Calculated properties

HSE06 gives C substituting for Bi (C_Bi) in orthorhombic Ba2 Bi2 Mg1 (space group Cmc2_1, orthorhombic) (at (0, 0.17, 0.73), Wyckoff 4a) a charge-state transition level (-1/0) referenced to the VBM of 0.47 eV and a charge-state transition level (-1/0) under the CBM of 0.48 eV. r2SCAN gives the orthorhombic Eu2 In1 (001) surface (space group Pnma, orthorhombic) (outermost layer Eu, subsurface In) a directionally averaged tensile surface stress of 0.5 N/m.